crystal  symmetry  theory  mean distance from the Sn site to its first shell of neighbours [Å]
Sn2S3Te  Pm  r²SCAN+D3(BJ)  2.628
BaAu2Sn2  P21/m  DFT-PBEsol  2.784
CaSn2O5  C2/c  DFT-r2SCAN  2.015
SnSTe  C2/m  r²SCAN+rVV10  2.628
Sn3STe2  Cm  DFT-r2SCAN  3.117